Simulation summary

formula	space group	case	method	remark	result
a free-standing (001) film of 6 cation layers cut from monoclinic (P21/c) ZrO2	-	with 1 × (O replaced by 2 Cl) on each face per 27 Å² cell	HSE06 on r²SCAN+rVV10 geometries	not checked against measurements; the k-mesh can miss a band edge	E_ea relative to the bulk conduction-band edge (mean of both sides) 3.88 eV
low-density a-InGaZnO4 (ρ = 4.75 g/cm³)	-	O atom (of those within 4 Å) whose 1s level changes most at an O vacancy (charge +2)	HSE06 on r²SCAN geometries	such values missed their lab check; a learned potential made the glass; some sites aren't minima in HSE06; some sites include a lasting rearrangement of the glass	mean magnitude of the ¹⁷O quadrupolar coupling constant C_Q over the 3 sites coordinated by 3 In and 1 Zn 3.73 MHz; mean magnitude of the ¹⁷O quadrupolar coupling constant C_Q over the 4 sites coordinated by 1 In and 2 Ga 6.01 MHz; size of the quadrupole coupling C_Q of ¹⁷O (mean over the 5 sites where it's bonded to 1 In, 1 Ga and 1 Zn) 5.55 MHz
gas-phase reaction Hf(OEt)4 + H2O → Hf(OH)(OEt)3 + EtOH	-	-	CCSD(T)//PBE0-D3(BJ)	not checked against measurements	reaction enthalpy at 298 K 13.5 kJ mol⁻¹
initially clean α-MoO3(010) surface with 0.8 O atoms per nm² each replaced by 2 F	-	1.29 nm² cell	r²SCAN+rVV10	from a provisional projection; the slab may be too thin	back-bond strength as mean ICOHP before modification, Mo–O bonds that stay intact at surface Mo bonding to 1 added F -5.66 eV; mean ICOHP of the intact Mo–O back bonds after modification, for surface Mo bonded to 1 added F -5.77 eV
clean Mo(110) surface	-	reaction BuPO3H2 → PC4H11O2* + O* (BuPO3H2 = butylphosphonic acid), 1.12 nm² cell	r²SCAN+rVV10	-	P–O separation at the saddle point for the bond that breaks 1.67 Å; lower bound on ν_imag of the transition state 343 cm⁻¹
alpha-Al2O3	R-3c	N on O's site next to interstitial H, charge 0, atom: O with 4 Al at 1.84 to 2.02 Å, 2.7 Å from the defect	r2SCAN	-	ground-state q_Bader(O) -1.68 e; change in O Bader charge relative to the perfect crystal -0.01 e
amorphous 1:3:6 indium-gallium-zinc oxide	-	Zn atom (neighbours O at 1.92, 1.93, 1.99 and 2.08 Å; nearest metal Zn at 2.84 Å; 4.91 Å from the defect) at an O vacancy holding one H (charge 0; as H on metal; the missing O was bonded to 1 Ga and 3 Zn; nearest metals Ga at 1.8 Å, Zn at 1.9 Å, Zn at 2.4 Å, Zn at 2.7 Å and Ga at 2.9 Å)	LAK on r²SCAN geometries	a learned potential made the glass; it may ionize in a larger cell; this form is never the stable one in HSE06	site-projected s spin magnetisation (PAW sphere) 0.005 electrons; p-orbital spin population in the atom's PAW sphere 0.003 electrons; d spin density integrated over the atom's PAW sphere 0.002 electrons
trigonal Ni2Al3(0001) surface	P-3m1	outer planes as cut: Al/Ni/Al/Al at depths of 0.0/0.7/1.7/3.2 Å, axes: 4.0 × 4.0 × 4.9 Å	optB88-vdW//rev-vdW-DF2	not checked against measurements	surface formation energy (at mid-range chemical potentials) 1.90 J m-2
adsorbed CH3C(O)CO on Cu(111)	-	-	rev-vdW-DF2	this method missed its lab check	energy of formation from CH4(g), H2O(g) and H2(g) 4.60 eV
reaction TiCl(NH2)(g) + e⁻ → TiCl⁺(g) + NH2⁻(g) + e⁻	-	-	PBE0-D3(BJ)//ωB97X-D3(BJ)	not checked against measurements	E_th (thermochemical, 0 K) 10.44 eV
polar orthorhombic (Pca21) HfO2 with Ca on 3.12% of the cation sites and compensating vacancies on 1.56% of the O sites	-	clamped to the polar phase's (001) plane at 0% biaxial strain, in its own lowest orientation, one quasi-random Hf31CaO63 cell	LDA	not checked against measurements	shortest lattice parameter of the pseudocubic cell 4.981 Å; b_pc (a_pc ≤ b_pc ≤ c_pc) 5.017 Å; longest cell edge in the pseudocubic setting 5.185 Å
tricarbonyl(2,3-dimethylbutadiene)ruthenium adsorbed on Si(100)-(2×1), with one H on each dimer atom	-	coverage 0.85 per nm², intact	r²SCAN+rVV10	-	shortest nonbonded Ru···H distance between adsorbate Ru and surface H 3.14 Å
amorphous 5:1:6 indium-gallium-zinc oxide	-	O atom (bonded to 3 In and 1 Zn; 3.74 Å from the defect) at an O vacancy holding two H (charge 0; as two H on metals; the missing O was bonded to 1 In and 3 Zn; nearest metals Zn at 1.9 Å, Zn at 1.9 Å, In at 2.1 Å, Zn at 2.2 Å and In at 3.6 Å)	LAK on r²SCAN geometries	such values missed their lab check; a learned potential made the glass; the sign means little, as η is near 1	electric quadrupole coupling constant C_Q of the O-17 nucleus -1.67 MHz
rearranged OH-bearing amorphous SiO2 slab with 0.7 F atoms per nm² in place of OH	-	reaction OH(surface) + 1/2 F2(g) → F(surface) + 1/2 O2(g) + 1/2 H2(g), 1.45 nm² cell	rev-vdW-DF2//r²SCAN+rVV10	not checked against measurements; one patch of a glass that a learned potential made	cumulative average reaction energy up to this coverage, starting from zero -0.63 eV
fluorine-modified amorphous HfO2 in which 1.7 out of 6.7 OH per nm² have been substituted by F	-	1.20 nm² cell	r²SCAN+rVV10	one patch of a glass that a learned potential made	number of back bonds broken in the simulation cell 0.0
clean (100) surface of TiN	-	Mo atom (in F5Mo; bonded to 5 F, and to N of the surface) of the adsorbed product of the step MoF6 → MoF5* + F*, coverage 0.86 per nm²	r²SCAN ΔSCF on r²SCAN+rVV10 geometries	its lab check passed, but had no case like this; the program warned about the relaxation's electronic state; may be in another magnetic state; its calibration, in a metal, may not carry over; the product may have lower forms; less sure for a transition metal in a compound	Mo 3d5/2 core-electron binding energy (CEBE) from E_F on a scale anchored to one measured line 228.56 eV
gaseous HfH2F⁺	-	singlet, cation of: fluorodihydridohafnium	ωB97X-D3(BJ)	-	zero-point vibrational energy 0.378 eV
P4mm BaTiO3(001) slab between two RuO2-terminated SrRuO3(001) electrodes held at the same potential	-	17 cation planes thick, ending in BaO, at -3% biaxial strain, cubic perovskite SrRuO3 strained to fit the film, abrupt single-domain model	PBEsol on r²SCAN+rVV10 geometries	not checked against measurements; sensitive to the k-mesh; sensitive to spin; carriers spilled into the film in r2SCAN+rVV10, so barriers and fields reflect a pinned band edge, not the interface	out-of-plane electric field E_film (negative if opposed to the polarization P) -3.7 MV/cm
monoclinic AgMo6Te6	C2/m	r2SCAN structure, axes b < c < a	r2SCAN	without dispersion, so weakly bound layers or chains may lie too far apart	Fermi velocity averaged over the Fermi surface 2.40 ×10⁵ m/s
C2H4(a) → CH2CH(a) + H(a) on the Ru(10-11) facet	-	-	r²SCAN+rVV10//rev-vdW-DF2	the same calculation in rev-vdW-DF2 missed its lab check	E_TS − E_IS, with the adsorbed reactant as initial state 0.35 eV; transition-state energy relative to the gas-phase reactant -1.56 eV
originally bare rutile-type TiO2(110) slab with 3.5 O nm⁻² removed and 2 Cl added in place of each	-	1.15 nm² cell	r²SCAN+rVV10	sensitive to the slab's thickness	mean Bader charge of added Cl bonded to 1 Ti -0.50 e; mean bonded Cl-Ti interatomic distance, added Cl attached to 1 Ti 2.216 Å
BN on Al/Ni-terminated NiAl(110)	-	-	rev-vdW-DF2	this method missed its lab check	energy of formation from BH3(g), NH3(g) and H2(g) -0.65 eV
an extra C atom in amorphous TaN	-	mean over cells, without zero-point energy	PBEsol on rescaled r²SCAN geometries	not checked against measurements; a most stable site has a host atom moved to another place, and a lower one may have been missed; a learned potential made the glass	solution energy at the most stable site (per atom, from diamond) -0.41 eV
the aqueous equilibrium [Ta(H3SiO4)(OH)4(H2O)] ⇌ [TaO(H3SiO4)(OH)3(H2O)]⁻ + H⁺	-	ligand, in any protonation state: silicate	ωB97M-V/SMD//B3LYP-D4 with 12 explicit outer waters	this method missed its lab check; the method's mean absolute error on like measurements is 1.6 log units	−log K_a at 25 °C 7.3; standard-state reaction Gibbs free energy (25 °C) 41.9 kJ mol⁻¹